First-principles data

| Crystal | Space group | Case | Theory | Remark | Result |
|---|---|---|---|---|---|
| monoclinic hafnium(IV) oxide | P2_1/c | As replacing Hf, charge 0, spin 1/2, about C1 symmetry, nucleus: O with 3 Hf at 2.12 to 2.19 Å, 2.46 Å from the atom with the most spin | hybrid DFT (HSE06) | this charge is never the stable one | isotropic ¹⁷O HFCC -61.0 MHz; anisotropic ¹⁷O hyperfine coupling constant b (A∥ = a + 2b) -20.8 MHz; eQV_zz/h at the ¹⁷O nucleus -1.81 MHz; electric field gradient asymmetry parameter 0.27; Voronoi atomic spin population ρ 0.131 electrons; s-orbital spin population in the atom's PAW sphere 0.008 electrons |
| a-C:H with 36 at.% H (modeled as C96H54) | - | one HF molecule, site: one cell's bottleneck, ring: 27 C, center to nearest atom of undisturbed glass: 1.53 Å, shortest contact: H–H 1.69 Å | transition-state theory on r²SCAN+rVV10 | not checked against measurements; the glass is a bond-switching model; may hold only below about 10^2 Pa; uncertain by an order of magnitude or more; a real film may be far more permeable | log₁₀ gas permeability in mol·m/(m²·s·Pa), that cell, dilute limit, 25 °C -26.3 |
| amorphous InGaZnO4 of low density (5.53 g/cm³) | - | In atom (bonded to 6 O; 3.95 Å from the defect) at an O vacancy (charge +2; the missing O was bonded to 2 In, 1 Ga and 1 Zn; nearest metals Zn at 2.2 Å, In at 2.5 Å, In at 2.6 Å, Ga at 3.0 Å and Ga at 3.3 Å) | LAK on r²SCAN geometries | such values missed their lab check, which had only other elements; a learned potential made the glass; includes a lasting rearrangement of the glass | ¹¹⁵In NQCC (C_Q) -127 MHz |
| the gas-phase reaction ZnCl(O2CH) → ZnCl + O2CH | - | - | PBE0-D3(BJ) | - | reactant Zn-O distance to the leaving group 2.017 Å; total Wiberg-Mayer bond order to the leaving ligand 0.42; Q_Bader(L), L = leaving ligand, reactant geometry -0.66 e; electronic bond dissociation energy without fragment relaxation 435 kJ mol⁻¹ |
| gaseous 1,3-diisopropyltriazene (Htriaz) | - | C atom (bonded to H, N and 2 C; C-N 1.47 Å, C-C 1.52 Å), isolated gas-phase molecule | PBEsol ΔSCF on r²SCAN+rVV10 geometries | - | EB(C 1s) (E_vac = 0, calibrated to one experimental line) 291.02 eV; C 1s binding energy shift relative to C bonded to 4 H in gas-phase CH4 0.18 eV |
| amorphous Si3N4 with 4.3 NH2 and 4.3 NH per nm² | - | chlorotrimethylsilane adsorbed, 1.16 nm² cell | transition-state theory on optB88-vdW//r²SCAN+rVV10 | not checked against measurements; one patch of a glass that a learned potential made; the slab has a lower form | activation energy for molecular desorption from the Arrhenius equation at 250 °C 0.56 eV; log10(k_des/s⁻¹) for molecular desorption at 150 °C 9.4; log10(k_des/s⁻¹) for molecular desorption at 250 °C 10.7; log10(k_des/s⁻¹) for molecular desorption at 350 °C 11.6; log10(k_des/s⁻¹) for molecular desorption at 450 °C 12.2 |
| formation of RhF2* and CH3CH(CH2)CH3* from Rh(CH3CH(CH2)CH3)F2* on RhAl(110) terminated by both Al and Rh atoms | - | - | harmonic transition-state theory on optB88-vdW//rev-vdW-DF2 | the same calculation in rev-vdW-DF2 missed its lab check on barriers; no saddle, as the path falls straight to the products | log10 of the rate constant of the forward reaction in s⁻¹ at 200 °C 2.2; log10 of the rate constant of the forward reaction in s⁻¹ at 300 °C 4.0; log10 of the rate constant of the forward reaction in s⁻¹ at 400 °C 5.2; lg(k_rev/s⁻¹) at 300 °C, site-normalised, unit coverages 7.0 |
| amorphous phase of In-Ga-Zn-O with 1:1:4 cation stoichiometry | - | O atom (bonded to 2 In and 2 Zn; 2.64 Å from the defect) at interstitial H (charge +1; as a hydroxyl; nearest metals Zn at 2.5 Å, In at 2.6 Å, Ga at 2.7 Å, In at 2.8 Å and Zn at 2.9 Å) | DFT (r2SCAN) | not checked against measurements; a learned potential made the glass; without the cell's charged background, about 0.2 eV higher per unit of positive charge; with the core hole its sign may differ | O 1s XPS binding energy shift (initial-state approximation) referenced to the mean of all O sites in the defect-free film 0.19 eV; defect-induced initial-state shift in the O 1s binding energy of the same atom 0.07 eV |
| C-decorated hcp Ru (10 -6 -4 1)/(8 -6 -2 -9) 70° asymmetric GB | - | lowest configuration found in the search, areal density 1.99 solute atoms/nm² | PBEsol + Landauer transport | the same calculation in r2SCAN missed its lab check on pure metals' clean boundaries; the solute changed the boundary's structure; a lower structure may exist | additional specific resistance due to the solute -0.027 fΩ m²; area-specific resistance 0.736 fΩ m²; R̄ (incident from (10 -6 -4 1) grain) 50.6 %; R̄ (incident from (8 -6 -2 -9) grain) 56.6 %; Landauer conductance per unit area 0.7287 ×10¹⁵ S/m² |
| gaseous OsOCl | - | name: chlorooxoosmium | ωB97X-D3(BJ) | - | Hirshfeld charge on Os 0.31 e; Hirshfeld charge on O -0.19 e; Hirshfeld charge on Cl -0.12 e; net Hirshfeld spin population at the Os site 0.90; net Hirshfeld spin population at the O site 0.08; net Hirshfeld spin population at the Cl site 0.02 |
| Ge-doped t-ZrO2 (P42/nmc, 9.38% Ge on cation sites) | - | relaxed lattice parameters and positions (zero stress), one Zr29Ge3O64 SQS, no configurational averaging | HSE06 on r²SCAN+rVV10 geometries | the same calculation in r2SCAN+rVV10 missed its lab check; the polar phase is strongly distorted | energy referenced to the polar Pca21 structure -29.7 meV per formula unit |
| amorphous phase of In-Ga-Zn-O with 2:1:1 cation stoichiometry | - | Ga atom (bonded to 5 O; 3.89 Å from the defect) at an O vacancy holding two H (charge 0; as two H on metals; the missing O was bonded to 3 In and 1 Zn; nearest metals In at 2.0 Å, In at 2.2 Å, In at 2.3 Å, Zn at 3.1 Å and Ga at 3.6 Å) | DFT (r2SCAN) | not checked against measurements; a learned potential made the glass; with the core hole its sign may differ | Ga 1s XPS binding energy shift (initial-state approximation) referenced to the mean of all Ga sites in the defect-free film 0.30 eV; defect-induced initial-state shift in the Ga 1s binding energy of the same atom 0.09 eV |
| gas-phase ligand-exchange reaction TaCl5 + SiH3N(CH3)2 → Ta(N(CH3)2)Cl4 + SiH3Cl | - | - | ωB97X-D3(BJ) | - | reacting Ta-Cl bond length in reactant 1 2.27 Å; Mayer bond order in reactant 1 of the Ta–Cl bond involved in the reaction 1.22; Hirshfeld partial charge on the Ta atom of the first reactant 0.61 e; d(Si–N) of the reacting bond in the second reactant 1.72 Å; Mayer bond order of the reacting Si-N bond in the second reactant 1.11; Hirshfeld partial charge on the Si atom of the second reactant 0.34 e |
| cyclo[CCHCH(O)CHCHCH]* → cyclo[CCCH(O)CHCHCH]* + H* on Rh(211) | - | - | optB88-vdW//rev-vdW-DF2 | the same calculation in rev-vdW-DF2 missed its lab check | Ea from the adsorbed reactant 0.33 eV |
| non-crystalline Hf2Si2O5N2 | - | reaction Si-N + HF → Si-F + H-N of one molecule with one Si-N bond, N bound to 3 Si is displaced from Si with 2 O and 2 N ligands, at a single representative 1.7 Å bond forming Si–N–Si angles of 122° and 123° | r²SCAN on r²SCAN+rVV10 geometries | barely checked against measurements; a learned potential made the glass; other bonds change too; probably about 0.2 eV too low, to judge by coupled cluster on molecules; the search is unsure in glasses with a metal; includes the molecule's move from another atom, where it may react more easily; the attacked bond doesn't fully break; a higher saddle may lie on the way | activation barrier ΔE‡ referenced to the molecule's most stable precursor state at the bond 1.77 eV |
| H-covered Si(001)-2×1 | - | reaction BCl3(g) + H* → BCl2* + HCl(g) (exchange with a surface group; the two bonds swap partners) at a surface Si atom, lateral cell area of 2.36 nm² | r²SCAN+rVV10 | - | R(B-Si) in the transition-state geometry, new bond 2.16 Å; R(Cl-H) in the transition-state geometry, new bond 1.57 Å; d(Si–H) at the TS (bond cleaved) 1.90 Å; d(B–Cl) at the TS (bond cleaved) 2.33 Å; lower bound on ν_imag at the transition state 678 cm-1 |
| the reaction H2O* + I* → HI* + OH* on Al/Co-terminated CoAl(110) | - | - | rev-vdW-DF2 | this method missed its lab check | barrier height from the separately adsorbed reactants 1.38 eV |
| SiC* dissociation to C* and Si* on Al3Ta(110) terminated by Al | - | - | rev-vdW-DF2 | this method missed its lab check | Ea from the adsorbed reactant 1.29 eV |
| gas-phase dissociative electron attachment e⁻ + GaH(OiPr) → GaH⁻ + OiPr | - | - | PBE0-D3(BJ)//ωB97X-D3(BJ) | not checked against measurements | thermochemical reaction threshold ΔE(0 K) 2.14 eV |
| gallium mononitride | - | complex of Ca replacing Ga and Li replacing Ga, charge -2, Cs symmetry, local vibrational mode: the 4th highest of 5 found about its light atoms, in a phonon gap | DFT (r2SCAN) | its lab check passed, but had no case like this; the defect has a further local mode, which wasn't calculated; further local modes may be missing | wave number within the harmonic approximation 415 cm-1; harmonic mode frequency ω (defect Li as ⁶Li instead of ⁷Li) 423 cm-1 |
| the gas-phase dissociative electron attachment e⁻ + Sn(O)Me2 → SnMe2 + O⁻ | - | - | ωB97M-V//ωB97X-D3(BJ) | not checked against measurements | thermochemical reaction threshold ΔE(0 K) 2.08 eV |
| GaS/Ga2S3 heterobilayer with polar α-In2Se3-type Ga2S3 | - | 1×1/1×1 stack, matching strain applied to the polar layer, its 6-fold side facing GaS and its polarization P pointing away | optB86b-vdW | not checked against measurements | energy of the GaS valence-band top with respect to the polar layer's valence-band top 0.550 eV; GaS VBM vs. vacuum below the polar layer -4.917 eV |
| the reaction CHCO* → CHC* + O* on Ir(211) | - | - | harmonic transition-state theory on optB88-vdW//rev-vdW-DF2 | the same calculation in rev-vdW-DF2 missed its lab check on barriers | log10 of the rate constant of the forward reaction in s⁻¹ at 200 °C -3.7; log10 of the rate constant of the forward reaction in s⁻¹ at 300 °C -0.8; log10 of the rate constant of the forward reaction in s⁻¹ at 400 °C 1.3; lg(k_rev/s⁻¹) at 300 °C, site-normalised, unit coverages -6.1 |
| reaction HfCl4(g) + e⁻ → HfCl3⁺(g) + Cl⁻(g) + e⁻ | - | - | CCSD(T)//ωB97X-D3(BJ) | not checked against measurements | thermochemical reaction threshold ΔE(0 K) 9.47 eV |
| amorphous In-Ga-Zn oxide (In:Ga:Zn = 2:1:2) | - | Ga atom (bonded to 4 O at 1.82 to 1.90 Å), defect-free, quenched sample 1 | DFT (r2SCAN) | such values missed their lab check; a learned potential made the glass | quadrupole interaction constant C_Q of the ⁷¹Ga nucleus 17.8 MHz; quadrupolar asymmetry parameter ηQ 0.68 |
| gas-phase dissociative electron attachment e⁻ + SiH2(OtBu) → SiH(OtBu) + H⁻ | - | - | PBE0-D3(BJ)//ωB97X-D3(BJ) | not checked against measurements | thermochemical reaction threshold ΔE(0 K) 1.83 eV |
| gas-phase negative ion formation via e⁻ + ZrH3Cl → ZrH3 + Cl⁻ | - | - | ωB97M-V//ωB97X-D3(BJ) | not checked against measurements | thermochemical reaction threshold ΔE(0 K) 1.69 eV |
| Cu4 La3 O2 P4 | I4/mmm | r2SCAN-relaxed structure | HSE06 + Boltzmann transport with a constant mean free path | not checked against measurements | [ρ(B) − ρ(0)]/ρ(0) (orbital, B ⊥ J, mean of three axes, Bλ = 100 T nm) 1.1 %; [ρ(B) − ρ(0)]/ρ(0) (orbital, B ⊥ J, mean of three axes, Bλ = 1000 T nm) 49 %; ordinary (orbital) longitudinal magnetoresistance averaged over three axes at a field–mean-free-path product of 100 T nm 0.41 %; ordinary (orbital) longitudinal magnetoresistance averaged over three axes at a field–mean-free-path product of 1000 T nm 7.0 % |
| gas-phase reaction AlH2(dmap) → AlH2 + dmap | - | dmap: 1-dimethylamino-2-propoxide | RPBE//PBE0-D3(BJ) | not checked against measurements | heat of reaction, ΔH, at 298 K 460.7 kJ mol⁻¹ |
| vacancy of W in free-standing monolayer WS2 (2H) under 2% biaxial compression | - | - | r²SCAN+rVV10 | such values missed their lab check | (0/+) donor level above the valence band -0.14 eV; (0/+) donor level below the conduction band 2.25 eV; vacuum-aligned ε(+1/0) -6.01 eV; (-/0) acceptor level above the valence band 1.17 eV; (-/0) acceptor level below the conduction band 0.93 eV; vacuum-aligned ε(0/-1) -4.69 eV |
| amorphous SiO2 with 4.1 OH/nm² | - | reaction O-H* + Ru(EtCp)2 → O-Ru(EtCp)* + EtCpH (Ru(EtCp)2 = bis(ethylcyclopentadienyl)ruthenium) at a full inhibitor layer of acetic acid (bound by AcOH + OH* → C2H3O2* + H2O; 3.4 per nm²), less one molecule per cell,, slab cell with a surface area of 1.45 nm² | r²SCAN+rVV10 | not checked against measurements; one patch of a glass that a learned potential made; the slab has a lower form | ETS relative to the separated reactants 1.22 eV; activation barrier from the adsorbed state 1.97 eV; reaction energy to the adsorbed products, relative to the separated reactants 0.47 eV; E(separated products) − E(separated reactants) 1.79 eV |
| (001)-oriented SnF4 surface | - | top Sn atom (originally bonded to 6 F) carrying 2 CH3 (the surface has 2 F fewer), A = 1.65 nm² per surface cell | r²SCAN+rVV10 | a state may be metastable | Bader charge q of the tin atom 2.36 e; combined Bader charge of the ligands -0.45 e; distance the Sn atom is displaced outwards 0.28 Å; shortest Sn–surface bond length 2.04 Å; remaining surface coordination of the Sn atom, ligands excluded 3 |